Calculated properties

* orthorhombic AuCsTe [#51], (0 0 1) face, top layer CsTe, then 2 Au: r²SCAN+rVV10 tensile surface stress averaged over directions 0.1 N/m
* tetragonal O₈SnZr₃ [#121], neutral vacant Sn site, Sn-rich: r2SCAN meta-GGA (remark: Another defect let the crystal relax to a form that is 2 meV per atom lower, so the crystal is unstable at 0 K) formation energy 8.56 eV
* orthorhombic Ag₂HgS₄Si [#31], Hg on the Ag site, in the growth that favours it most: r²SCAN with HSE06 band edges formation energy with Fermi level in mid gap 0.21 eV
* Cu2CdSnSe2S2 [Fmm2], F on Se's site, in the growth that favours it most: r²SCAN with HSE06 band edges (remark: further charges may be stable) formation energy with Fermi level at valence band top (charge +1) 0.56 eV, formation energy with Fermi level at valence band top (charge -1) 1.93 eV
* Ti6N5 [C2/m], (10-1) surface, ending in Ti over Ti4N5: r2SCAN meta-GGA outer atoms move out from slab middle (Ti) -0.18 Å
* 2H-MoS₂, interstitial Ni: r²SCAN+rVV10 with HSE06 band edges (remark: further charges may be stable) transition level above valence band (+1/0) 0.16 eV, transition level below conduction band (+1/0) 1.31 eV
* ZrMo2O8 [C2/m], Al on Zr's site, in the growth that favours it most: r²SCAN+rVV10 with HSE06 band edges (remark: further charges may be stable) formation energy with Fermi level in mid gap 1.01 eV
* monoclinic Ca₂LaO₆Ru [#7], (1 0 1̄) face, top layer O, then O, O and Ca and, on the other side, top layer O, then O, O and CaLaRu: r2SCAN meta-GGA mean surface energy 1.26 J/m², mean tensile surface stress averaged over directions 0.7 N/m
* orthorhombic BaS₅Sn₂ [#56], (0 0 1) face, top layer Ba, then 3 S: r²SCAN+rVV10 tensile surface stress averaged over directions 0.1 N/m
* beta-Ga2O3 [C2/m], F on O's site next to N on O's site: HSE06 hybrid DFT binding energy (positive if they attract) (Fermi level at mid-gap) 0.34 eV, binding energy (positive if they attract) (Fermi level at the conduction band's bottom) 0.73 eV, binding energy (positive if they attract) (between neutral defects) 2.44 eV
* tetragonal GeLi₂S₄Sr [#121], (1 1 0) face, top layer a half layer of Li, then S: r2SCAN meta-GGA surface energy 0.57 J/m2
* w-AlN, complex formed by a B atom occupying an Al lattice site and a B atom occupying an Al lattice site: HSE06 hybrid DFT (remark: shallow levels aren't counted) highest stable charge 1 e
* monoclinic B₂MgO₁₆S₄ [#15], (2 0 1̄) face, top layer 2 O, then O, from the bulk band edges: r2SCAN meta-GGA electron affinity 2.82 eV
* monoclinic CaO₂₁P₆Ta₂ [#12], Ca on the Ta site, site 4g at 0 0.24 0: r²SCAN with HSE06 band edges (remark: further charges may be stable) transition level above valence band (0/-1) 1.55 eV, transition level below conduction band (0/-1) 3.26 eV, transition level above valence band (-1/-2) 1.87 eV, transition level below conduction band (-1/-2) 2.95 eV, transition level above valence band (-2/-3) 2.43 eV, transition level below conduction band (-2/-3) 2.39 eV
* hexagonal Br₂HLa [#194]: r²SCAN+rVV10 exfoliation energy 12.5 meV/Å², exfoliation energy 45 meV/atom, layer ionisation energy 7.50 eV, layer electron affinity 3.14 eV
* GaInSb (75.6% Ga) [#216], random mixed crystal: r²SCAN+rVV10 mean nearest neighbour distances (Ga–Sb) 2.66 Å, mean nearest neighbour distances (In–Sb) 2.79 Å